First-principles data

Task: estimate the transition-state theory on optB88-vdW//r2SCAN+rVV10 result for the reaction [C6H6N]* + Ru(chd)(CO)3 → [C6H6N]Ru(chd)(CO)2* + CO (Ru(chd)(CO)3 = tricarbonyl(1,3-cyclohexadiene)ruthenium) at a full inhibitor layer of aniline (bound by aniline → C6H6N* + ½ H2; 4.5 per nm²), less one molecule per cell, on bare TiN(100) (1.78 nm² cell, gas at 10 Pa) (remark: not checked against measurements; a spectator ligand has slipped on or left its metal; an unconfirmed saddle; with estimated vibrations).
Answer: log10 of the rate constant from the adsorbed state in s⁻¹ at 250 °C -9.1